First-principles data

rev-vdW-DF2 gives subsurface interstitial S under the stepped Ru(10-15) surface (1.0 S atoms/nm², most stable site up to 2.15 Å deep) (remark: a host atom moved far off its site; metastable, as a structure with a displaced host atom lies lower) a largest atomic displacement in the host lattice of 1.49 Å and an elastic energy of the host crystal of 3.13 eV.

rev-vdW-DF2 predicts that the transition state for N diffusion into Rh(100) (the most weakly bound atom of an adsorbed layer of 10.4 N atoms/nm² (6 per cell), with the others left on the surface, between its most stable site on the surface and that up to 2.15 Å deep) has a maximum host-atom displacement induced by all N atoms in the cell of 1.34 Å and a substrate distortion energy E_dist per cell from all nitrogen atoms combined of 4.45 eV.